First-principles data

AgGaTe2 (P-4m2) by r2SCAN+rVV10 => Ag-projected mean phonon frequency 83 1/cm, Ga-projected mean phonon frequency 155 1/cm, Te-projected mean phonon frequency 111 1/cm
monoclinic Sr2Ni2ZrS5 (C2/m) by r2SCAN => Sr-projected mean phonon frequency 108 1/cm, Ni-projected mean phonon frequency 155 1/cm, Zr-projected mean phonon frequency 128 1/cm, S-projected mean phonon frequency 239 1/cm
tetragonal BeCdGe2P4 (I-4) by r2SCAN => Be-projected mean phonon frequency 449 1/cm, Cd-projected mean phonon frequency 114 1/cm, Ge-projected mean phonon frequency 195 1/cm, P-projected mean phonon frequency 306 1/cm
rhombohedral MnGe2Te4 (R-3m) by r2SCAN+rVV10 => Mn-projected mean phonon frequency 169 1/cm, Ge-projected mean phonon frequency 126 1/cm, Te-projected mean phonon frequency 96 1/cm